DFT results

formula	space group	theory	bulk modulus B [GPa]
tetragonal Au$_4$Ag$_3$Al	P4/mmm	DFT (PBEsol)	141
monoclinic Ca$_2$Zn$_3$Al	Cm	MACE-MPA-0 (machine-learned potential)	44